## zinc-blende boron nitride, Be diffusing interstitially, doubly positive
r²SCAN results
remark: this method missed its lab check
migration barrier (in all three dimensions): 1.92 eV

## ordered zinc-blende In0.5Ga0.5As, Cu diffusing interstitially, singly positive
HSE06 results
remark: The lowest form's or the saddle's largest moves, in the smaller cell and then in HSE06, add up to over 0.8 Å, so HSE06's value is less sure
migration barrier (within the (0 0 1) plane): 0.32 eV

## monoclinic hafnium oxide, As diffusing interstitially, triply positive
CCSD(T) embedded in RPA+ results
remark: this method missed its lab check
migration barrier (along [1 0 1]): 3.51 eV

## B82-Zr2Al (space group P63/mmc), Zr migration by the interstitial mechanism, path: the easiest
r2SCAN on a learned potential's paths results
migration barrier: 0.14 eV

## wurtzite aluminum nitride, Ga diffusing interstitially, singly positive
RPA+ on HSE06's orbitals results
remark: this method missed its lab check
migration barrier (within the (0 0 1) plane): 0.40 eV

## zinc-blende gallium phosphide, Zr diffusing interstitially, singly positive, unpaired electrons: 3
HSE06 results
remark: If the spin changes on the way, to 1 unpaired electrons, the barrier in r2SCAN could be as low as 1.49 eV; If the spin changes on the way, to 1 unpaired electrons, the barrier in HSE06 could be as low as 1.59 eV
migration barrier (in all three dimensions): 2.43 eV

## wurtzite gallium nitride, Ni diffusing interstitially, doubly positive, unpaired electrons: 2
RPA+ on r2SCAN's orbitals results
remark: this method missed its lab check
migration barrier (within the (0 0 1) plane): 1.61 eV

## zinc-blende ZnS, Zn-vacancy-assisted migration of Zn-site Mg, doubly negative
CCSD(T) embedded in RPA+ results
remark: this method missed its lab check
migration barrier (in all three dimensions): 1.29 eV

## C, Au migration by the interstitial mechanism, diamond-cubic, charge -1
RPA+ on r2SCAN's orbitals results
migration barrier (in all three dimensions): 7.64 eV

## rhombohedral yttrium oxyfluoride, Br diffusing interstitially, singly negative
r²SCAN results
remark: In r2SCAN a form with the displaced host atom further from the guest, or the host further rearranged, lies up to 0.3 eV below the lowest compact form
migration barrier (within the (0 0 1) plane): 0.87 eV
upper bound on the migration barrier (in all three dimensions): 2.77 eV

## β-gallium oxide, Co diffusing interstitially, singly positive, unpaired electrons: 2
r²SCAN results
remark: this method missed its lab check
migration barrier (along [0 1 0]): 0.15 eV

## 3C-silicon carbide, P diffusing interstitially, triply positive
r²SCAN results
remark: In r2SCAN a form with the displaced host atom further from the guest, or the host further rearranged, lies up to 0.5 eV below the lowest compact form
migration barrier (in all three dimensions): 1.73 eV

## Sr2GeO4 (space group P21/c), Sr migration by the vacancy mechanism, charge: 2, path: the easiest
r2SCAN on a learned potential's paths results
migration barrier: 1.76 eV

## MgO, Ga migration by the vacancy mechanism, rock-salt, on Mg's site, paired with a vacancy of Mg, charge -1
RPA+ on HSE06's orbitals results
remark: this method missed its lab check
migration barrier (in all three dimensions): 2.04 eV

## zinc-blende ZnSe, C diffusing interstitially, doubly positive
HSE06 results
remark: this method missed its lab check
migration barrier (in all three dimensions): 0.80 eV

## zinc-blende gallium antimonide, La diffusing interstitially, triply positive
HSE06 results
migration barrier (in all three dimensions): 1.94 eV

## bulk 2H-tungsten disulfide, S-vacancy-assisted migration of S-site Cl, singly positive
r²SCAN results
remark: At the highest saddle the closed shell isn't the lowest electronic state
migration barrier (at least along [1 0 0]): 3.24 eV
top of the highest hop in which the guest moves: 2.97 eV
upper bound on the migration barrier (in all three dimensions): 5.35 eV

## tetragonal ordered Ge0.75Si0.25 (space group #115), Ge vacancy hopping, path: the easiest
r2SCAN on a learned potential's paths results
migration barrier: 0.39 eV

## rock-salt calcium oxide, Ca vacancy hopping, doubly negative
CCSD(T) embedded in RPA+ results
remark: not checked against measurements
migration barrier (one hop, over the shortest distance, 3.39 Å): 2.18 eV

## BAs, Mg migration by the interstitial mechanism, zinc-blende, charge +2
r²SCAN results
remark: this method missed its lab check
migration barrier (in all three dimensions): 2.10 eV

## bulk 2H-molybdenum disulfide, Al diffusing interstitially, singly positive
r²SCAN results
remark: this method missed its lab check
migration barrier (within the (0 0 1) plane): 1.39 eV

## diamond-cubic silicon, Mg diffusing interstitially, doubly positive
HSE06 results
migration barrier (in all three dimensions): 1.07 eV

## θ-alumina, H diffusing interstitially, singly positive
HSE06 results
migration barrier (along [0 1 0]): 0.34 eV

## ZrSiO4 (space group I41/amd), K migration by the interstitial mechanism, zircon-type, charge +1
r²SCAN results
migration barrier (along [0 0 1]): 0.05 eV
upper bound on the migration barrier (in all three dimensions): 2.16 eV